PBEsol on HSE06 geometries gives a nickel-for-titanium substitution (NiTi) in rutile TiO2 (space group P42/mnm, No. 136) (charge -1, spin 1/2, about C2h symmetry, nucleus: Ni with 6 O at 1.91 to 2.05 Å, part of the defect and with the most spin) (remark: transition-metal guests' couplings missed their lab check; the orbital term is left out, and may be large) a ⁶¹Ni anisotropic hyperfine interaction constant b (A_∥ = a + 2b) of -64.1 MHz.